A film, in (0001) orientation, of Sc3Zr (ca. 8 Å thick) was studied in PBEsol, where its mean density of states in a window of roughly ±0.2 eV centred on EF equals 1.776 states/eV per atom.